| Crystal | System | Method | Remark | Segregation energy from its most stable site in bulk Rh (negative if bound) (most stable site) [eV] |
|---|---|---|---|---|
| aluminum-containing Σ = 3 (111)[1-10] symmetrical tilt (coherent twin) boundary in face-centred cubic Rh | GB solute coverage = 1.33 atoms nm⁻² | RPBE | the same calculation in r2SCAN missed its lab check | -0.07 |